According to LDA, HfPSe (Immm) has a volume of 17.9 Å³/atom. At the HISS level, CoGa<sub>2</sub>Se<sub>4</sub> (I-42m, tetragonal) (-1.5% biaxial strain in the (001) plane) shows a volume of 23.5 Å³/atom. According to HSE06, CsAuH2 (R-3m) has a volume of 30.3 Å³/atom. At the PET-OMat-S (machine-learned potential) level, Sc<sub>3</sub>In<sub>3</sub>Sn<sub>2</sub>GeAl<sub>3</sub> (P-1, triclinic) shows a volume of 21.1 Å³/atom. According to PBEsol, Pb<sub>3</sub>Ge<sub>5</sub> (Pmm2, orthorhombic) has a volume of 29.1 Å³/atom. According to HSE06, CuSnBi (P6<sub>3</sub>mc, hexagonal) (remark: doubtful: the cell's symmetry or starting geometry may have kept it from a lower structure) has a volume of 25.0 Å³/atom. At the AM05 level, LaNiBi (F-43m, cubic) shows a volume of 24.3 Å³/atom. At the PET-MAD-S 1.6 (machine-learned potential) level, stannite CCdTS (I-42m, tetragonal) (+2.4% uniaxial strain along [100]) shows a volume of 21.3 Å³/atom. At the r2SCAN level, V<sub>5</sub>RhAl<sub>2</sub> (P-4m2, tetragonal) shows a volume of 13.5 Å³/atom. According to r2SCAN, Sb<sub>2</sub>O<sub>2</sub>Te (I4/mmm, tetragonal) has a volume of 18.7 Å³/atom. At the OFR2 level, BeZn<sub>3</sub>Te<sub>4</sub> (P-4m2, tetragonal) (+1.2% biaxial strain in the (100) plane) shows a volume of 26.8 Å³/atom. At the SevenNet-l3i5 (machine-learned potential) level, ScHfPtPd (F-43m, cubic) shows a volume of 18.2 Å³/atom.